First-principles data

Task: estimate the HSE06 on r2SCAN geometries result for a Ga atom (bonded to 4 O at 1.79 to 1.90 Å) (the lower in coupling of 2 such) in amorphous InGaZnO4 of low density (5.24 g/cm³) (defect-free, quenched sample 3) (remark: such values missed their lab check; a learned potential made the glass; the sign means little, as η is near 1).
Answer: quadrupole coupling C_Q of ⁷¹Ga 14.6 MHz

Task: estimate the DFT-HSE06 result for a pair made of a C dopant on an O site and a Ge dopant on a Si site in quartz (SiO2) [P3221, #154] (charge 0, spin 1, about C1 symmetry, nucleus: O with 2 Si at 1.61 Å, 3.22 Å from the atom with the most spin).
Answer: net p spin on the atom (in its PAW sphere) 0.007 electrons